Computed values

PBEsol at r²SCAN's lattice gives Al on Si's site next to interstitial F in diamond cubic Si (Fd-3m) (charge 0, C1 symmetry) a F-Si bond distance at the defect in the 64-site cell with one k-point of 1.718 Å and an Al-F bond distance at the defect in the 64-site cell with one k-point of 1.813 Å. r²SCAN+rVV10 gives an F atom (bonded to Si, and to Ru of the surface) of intact adsorbed SiMe3F on Ru(0001) slab with an ordered (2×2) overlayer of O adatoms in threefold hcp positions (¼ monolayer) (coverage 0.99 per nm²) a bonded F–Si distance of 1.65 Å, an adsorbate–substrate bond distance d(F–Ru) of 2.27 Å and a height along the surface normal, measured from the adsorbate-free slab's topmost heavy atom of 1.1 Å. r²SCAN+rVV10 predicts that an F atom (bonded to Si of the surface; accepting an H bond from F) of reacted NF3 (split into N2 (with N from the slab, with no bond to the surface), 2 × F (on Si) and HF (with H from the slab, with no bond to the surface)) on amorphous Si₃N₄ slab terminated by NH₂ (4.3 nm⁻²) and NH (4.3 nm⁻²) (coverage 0.86 per nm²) (remark: one small patch, and a learned potential made the glass; the surface is metastable, as it has a lower form; other products may be lower) has an adsorbate–substrate bond distance d(F–Si) of 1.75 Å, a length of the hydrogen bond accepted from fluorine, measured between H and the acceptor of 1.48 Å and a height along the surface normal, measured from the adsorbate-free slab's topmost heavy atom of -1.4 Å. PBEsol at r²SCAN's lattice gives a F dopant on an O site (FO) in hafnon (HfSiO₄) (charge +1, Cs symmetry) a F–Si bond length at the defect of 1.687 Å. r2SCAN gives F on C's site next to P on C's site in 4H-SiC (P63mc) (4H polytype, charge 0, C1 symmetry) (remark: the structure may be metastable in r2SCAN) a F–Si bond length at the defect of 1.597 Å and a total spin moment m_spin of 0 μ_B. r²SCAN+rVV10 gives an F atom (bonded to Si of the surface; level with the adsorbate-free surface's top heavy atom) of reacted F2 (split into 2 × F (on Si)) on dehydrated amorphous SiO₂ with strained, exposed Si sites and 1.4 free OH/nm² (coverage 0.69 per nm²) (remark: one small patch, and a learned potential made the glass; the surface is metastable, as it has a lower form; other products may be lower) an adsorbate–substrate bond distance d(F–Si) of 1.57 Å. RPBE at r²SCAN's lattice predicts that F on O's site in Si2N2O (Cmc21) (charge -1, C1 symmetry) has a F–Si bond length at the defect of 1.799 Å. r²SCAN+rVV10 predicts that an F atom (bonded to Si of the surface) of reacted CF2 (split into CF (on Ni and Si) and F (on Si)) on bare (010) surface of NiSi (space group Pnma, b < a and b < c) (coverage 0.89 per nm²) (remark: the thin slab distorts; the surface is metastable, as it has a lower form; other products may be lower) has an adsorbate–substrate bond distance d(F–Si) of 1.61 Å and a height along the surface normal, measured from the adsorbate-free slab's topmost heavy atom of 1.5 Å. r²SCAN+rVV10 predicts that an F atom (in F2Si; bonded to Si; one of 2 alike) of reacted SiF2 (inserted into a surface Ge-Si bond) on H:Si₀.₅Ge₀.₅(100)-(2×1) with both atoms of every dimer singly H-terminated (coverage 0.82 per nm²) (remark: one random arrangement of the alloy; other products may be lower) has a bonded F–Si distance of 1.60 Å and a height along the surface normal, measured from the adsorbate-free slab's topmost heavy atom of 2.4 Å. r²SCAN+rVV10 predicts that an F atom (bonded to Si; one of 2 alike) of intact adsorbed SiF2 on Ir(111)-(2×2) with 0.25 ML of O in fcc sites (coverage 0.98 per nm²) (remark: a bond of the surface opens) has a bonded F–Si distance of 1.58 Å and a height along the surface normal, measured from the adsorbate-free slab's topmost heavy atom of 2.0 Å. r²SCAN+rVV10 gives an F atom (in F3Si; bonded to Si; one of 2 alike) of reacted SiF4 (split into F3Si (on Al, F and O) and F (on Al)) on amorphous Al₂O₃ with a surface fluorine density of 7.2 nm⁻² (coverage 0.90 per nm²) (remark: one small patch, and a learned potential made the glass; the surface is metastable, as it has a lower form; other products may be lower) a bonded F–Si distance of 1.56 Å and a height along the surface normal, measured from the adsorbate-free slab's topmost heavy atom of 0.5 Å. r²SCAN+rVV10 predicts that an F atom (bonded to Si, and to Mo of the surface) of intact adsorbed SiF4 on Mo(110) surface with a 1/2 ML (2×1) oxygen overlayer in threefold sites (coverage 0.89 per nm²) (remark: partly dissociated, with a bond stretched by over 18%; at best metastable, as a reacted form is lower) has a bonded F–Si distance of 1.91 Å, an adsorbate–substrate bond distance d(F–Mo) of 2.10 Å and a height along the surface normal, measured from the adsorbate-free slab's topmost heavy atom of 1.0 Å.